Simulation summary

formula, space group, system, method, result
wurtzite InAs, -, -3% isotropic strain within the (0001) plane, PBE, "energy relative to the unstrained cell 18.71 meV/atom; mean in-plane stress, positive in tension -3.520 GPa"
CdSn5Se6, Pmm2, -, LDA, calculated band gap 0.00 eV